Calculated properties

InF3(01-12) facet, ligand transfer F* + B(CH3)3 → CH3* + BF(CH3)2, which hands CH3 to a top In atom (originally bonded to 6 F), surface unit cell of 1.17 nm² by rev-vdW-DF2//r²SCAN+rVV10 (remark: not checked against measurements) => relative energy of the most stable bound configuration found, referenced to the separated reactants -1.13 eV, ΔE (most strongly bound state found → separated products) 0.91 eV
fluorinated wurtzite ZnO(10-10), with 11.9 F per nm², ligand transfer F* + B(CH3)3 → CH3* + BF(CH3)2, which hands CH3 to a top Zn atom (originally bonded to 4 F and 1 O), 1.34 nm² cell by r²SCAN+rVV10 (remark: not checked against measurements; the surface is metastable, as it has a lower form) => relative energy of the most stable bound configuration found, referenced to the separated reactants -0.81 eV, ΔE (most strongly bound state found → separated products) 0.79 eV
LaF3(0001), ligand transfer F* + MoO2Cl2 → Cl* + MoO2FCl, which hands Cl to a top La atom (originally bonded to 9 F), 1.33 nm² cell by ωB97M-V//r²SCAN+rVV10 (remark: not checked against measurements) => relative energy of the most stable bound configuration found, referenced to the separated reactants -1.62 eV